bare (10-10) surface of β-Si₃N₄, etch step HBr(g) → Br (on 1 Si) + H (on 1 N) (HBr splitting its H-Br bond, starting over Si and N), computational cell spanning 1.32 nm² in the surface plane
functional: HSE06-D3(BJ)//r2SCAN+rVV10
remark: the product has a lower form
calculated bandgap of the thin slab with surface states in the adsorbed-product configuration: 2.78 eV

amorphous SiO2 with 4.1 OH per nm², etch step (*O)Si(OH)3 + HCOOH(g) → *OH + Si(OCHO)(OH)3(g) (HCOOH breaking the last Si-O back bond; once the site has reacted with 2 H2O), at the Si that starts bonded to O at 1.61, O at 1.61, O at 1.63 and O at 1.65 Å, whose 1.63 Å bond breaks, 1.45 nm² cell
functional: r2SCAN+rVV10
remark: one patch of a glass that a learned potential made; one site of one small amorphous model; the surface is metastable, as it has a lower form
calculated pre-reaction bandgap of the thin slab with surface states: 6.22 eV
calculated E_gap (thin slab, incl. surface states, TS): 5.07 eV
calculated post-step slab gap (thin slab, incl. surface states, free of gaseous products): 6.45 eV

dimerized Si(100)-(2×1) with one terminal Si-H bond per dimer atom, etch step (*Si)2(*SiH)Si(CH3) + HCl(g) → (*Si)2SiCl(CH3) + *SiH2 (HCl breaking the Si-Si dimer bond), computational cell spanning 1.18 nm² in the surface plane
functional: HSE06-D3(BJ)//r2SCAN+rVV10
remark: its k-points omit Γ, so the gap may be too wide
calculated pre-reaction bandgap of the thin slab with surface states: 2.11 eV
slab HOMO energy vs. vacuum before the reaction step: -5.35 eV
vacuum-referenced lowest unoccupied eigenvalue of the slab prior to the step: -3.24 eV
calculated E_gap (thin slab, incl. surface states, TS): 2.16 eV
calculated bandgap of the thin slab with surface states in the adsorbed-product configuration: 2.16 eV

dimerized Ge(100)-(2×1) with one terminal Ge-Br bond per dimer atom, etch step (*Ge)2GeBr2 + HF(g) → (*Ge)GeBr2F + *GeH (HF breaking the Ge-Ge back bond; once the site has reacted with 1 Br2), computational cell spanning 1.28 nm² in the surface plane
functional: HSE06-D3(BJ)//r2SCAN+rVV10
remark: includes the strain of a crowded layer; its k-points omit Γ, so the gap may be too wide; other bonds change too; the saddle covers only a later part of the step
calculated E_gap (thin slab, incl. surface states, TS): 1.32 eV